Calculated properties

At the CHGNet 0.3.0 (machine-learned potential) level, NbTa$_{2}$O$_{6}$ (P$\bar{3}$m1, No. 164) ((0001) biaxial strain, ε = +2.4%) (remark: without LO-TO splitting) shows a maximum zone-center phonon frequency (no LO-TO splitting) of 580 cm⁻¹.
At the GFN1-xTB (tight binding) level, ordered W$_{0.5}$Mo$_{0.5}$S$_{2}$ (P$\bar{6}$m2, No. 187) (uniaxial [0001] strain of +2.4%) (remark: doubtful: it relaxed to a cell whose proportions differ from the given one's by over 8%) shows an atomic volume of 17.7 Å^3/atom.
According to DFT (LDA), SnHgSeTe (R3m, No. 160) has an atomic volume of 26.1 Å^3/atom.
At the r2SCAN+rVV10 level, RuSi$_{2}$ (Fm$\bar{3}$m, No. 225) shows a lowest Γ-point phonon frequency excluding acoustic modes (imaginary reported as negative) of 264.2 cm⁻¹.
At the DFT-r2SCAN level, TiF (P42/mmc) (at 10 GPa) shows an electronic DOS in a window of about ±0.2 eV centered on the Fermi energy of 0.898 states/eV per atom.
At the MACE-MPA-0 (machine-learned potential) level, SnGe$_{4}$Pb (P2$_{1}$, No. 4) (remark: without LO-TO splitting) shows a maximum zone-center phonon frequency (no LO-TO splitting) of 221 cm⁻¹.
At the DFT-PBE level, SnC$_{2}$O$_{6}$ (C222, No. 21) shows an orientationally averaged effective hole mass (harmonic average) of 2.383 m0.
At the rev-vdW-DF2 level, SnSSe (P$\bar{3}$m1, No. 164) shows a C33 of 27.68 GPa, a C44 of 9.95 GPa and a Poisson's ratio from the Hill-averaged bulk and shear moduli of 0.251.
According to DFT-r2SCAN, orthorhombic NiSi (Pnma, No. 62) ((001) biaxial strain, ε = -2%) has an electronic DOS in a window of about ±0.2 eV centered on the Fermi energy of 0.286 states/eV per atom.
At the DFT-r2SCAN level, Ag$_{3}$BO$_{3}$ (R32, No. 155) (remark: doubtful: the average over energy may be far from the value at the Fermi level itself, and can even change the other way) shows an electronic DOS in a window of about ±0.2 eV centered on the Fermi energy of 0.204 states/eV per atom.
At the PET-OMat-S (machine-learned potential) level, ordered Hf$_{0.5}$Zr$_{0.5}$Ni$_{3}$ (P$\bar{6}$m2, No. 187) ((10$\bar{1}$0) biaxial strain, ε = -0.5%) shows an energy relative to the unstrained structure of 0.594 meV per atom and an average in-plane stress (tensile positive) of -1.513 GPa.
At the DFT-PBE level, In$_{4}$AlGaSb$_{6}$ (P3m1, No. 156) ((0001) biaxial strain, ε = -1.6%) shows an average in-plane stress (tensile positive) of -1.436 GPa.